{"formula": "Ag2Ir2Y5", "sg": "Cmce", "xc": "r2SCAN", "density of states at the Fermi energy [per eV per atom]": 0.84}
{"formula": "Ru2FeO6", "sg": "P4_2/mnm", "xc": "r2SCAN+U", "density of states at the Fermi energy [per eV per atom]": 0.20}
{"formula": "MnTa2B2", "sg": "P4/mbm", "xc": "r2SCAN", "density of states at the Fermi energy [per eV per atom]": 0.41}
{"formula": "Al3Cu2Fe", "sg": "Cmmm", "xc": "r2SCAN", "density of states at the Fermi energy [per eV per atom]": 0.25}